First-principles data

InGaZnO₄ in the amorphous phase, Ga atom (with a share of the trapped electrons; neighbours O at 1.87, 1.92 and 1.96 Å; nearest metal Zn at 2.35 Å; 2.56 Å from the defect) at interstitial H (charge -1; as a hydroxyl; nearest metals Zn at 2.3 Å, Zn at 2.5 Å, Ga at 2.6 Å, Zn at 2.6 Å and Ga at 2.7 Å) / DFT (r2SCAN) (remark: a learned potential made the glass; metals trap two of the electrons, and in HSE06 such forms are almost never as stable as charge +1) / n_s(defect) − n_s(no defect) within the same atom's sphere: 0.13